Simulation summary

Formula, System, Theory, Result
the gas-phase addition WO2Cl2 + HF → WO(OH)Cl2F, -, ωB97X-D3(BJ), "H-F distance (broken bond, in the product) 4.23 Å; H-F Mayer bond order (broken bond, in the product) 0.00; W-F distance (new bond in the product) 1.86 Å; W-F Mayer bond order (new bond in the product) 1.00; H-O distance (new bond in the product) 0.96 Å; H-O Mayer bond order (new bond in the product) 0.93"
NbCl2F3···HCl precursor complex on the gas-phase protolysis pathway to NbCl3F2 + HF, singlet, ωB97X-D3(BJ), H-F distance (bond that the reaction forms) 2.51 Å; H-F Mayer bond order (bond that the reaction forms) 0.00